Crystal & Space group & System & Functional & Result & measured \\
\hline
dimanganese boride (Mn₂B) & Fddd, #70 & - & r2SCAN & a-axis lattice constant 4.101 angstrom; lattice constant b 7.077 angstrom; c-axis lattice parameter 14.16 angstrom; calculated density 7.799 g/cc; avg. NN distance rNN 2.106 angstrom; shortest bond length from Mn to its first coordination sphere 2.132 angstrom & density = 7.19 g/cm³ (orthorhombic, FeCrB type, single crystal, X-ray diffraction) \\
L12 FePd₃ & Pm-3m, #221 & AFM, alternating (001) planes & r2SCAN & a-axis lattice constant 3.863 angstrom; calculated density 10.80 g/cc; avg. NN distance rNN 2.724 angstrom & FePd3 (cP4, L1_2 type, Pm-3m): a = 3.851 Å \\